Computed values

Calculations on an O atom (bonded to 2 In and 2 Zn at 2.06 to 2.16 Å) in underdense amorphous InGaZnO4 of density 4.75 g/cm³ (melt-quench model no. 8, without defects) with HSE06 on r2SCAN geometries (remark: such values missed their lab check; a learned potential made the glass; the sign means little, as η is near 1) yield a ¹⁷O C_Q of -3.21 MHz.